Calculations on Ti on Hf's site next to interstitial N in monoclinic HfO2 (P21/c) with hybrid DFT (HSE06) (remark: Ti_Hf–N_i can rearrange into a lower defect; N_i can rearrange into a lower defect) yield an association energy for Fermi level in the middle of the gap (> 0 is attractive) of 0.39 eV and an association energy for neutral defects (> 0 is attractive) of 0.35 eV.